DFT results

compound	symmetry	system	method	remark	result
RbTe	P-62m	substitutional P on the Te site (site 2 of 2), substituted fraction x = 1/18	DFT (PBEsol)	doubtful: the moment doesn't fit the electron count, so bands are partly filled on this k-mesh	total spin moment per cell 1.993 μB; highest spin moment of any atom 0.625 μB
Ba2NCl	R-3m	substitutional O on the Cl site, 25% O doping	optB88-vdW	-	total spin moment per cell 0.999 μB
LiInSi2O6 clinopyroxene	-	substitutional Ga on the Si site, substituted fraction x = 1/8	DFT (PBEsol)	-	total spin moment per cell 1 μB; highest spin moment of any atom 0.313 μB
MnFeSi	P3m1	neutral Mn-on-Fe antisite (next to 2 Mn and 6 Si), 36-atom cell	optPBE-vdW	not the ground state; doubtful: the moment doesn't fit the electron count, so bands are partly filled on this k-mesh	total spin moment per cell 14.77 μB; highest spin moment of any atom 2.185 μB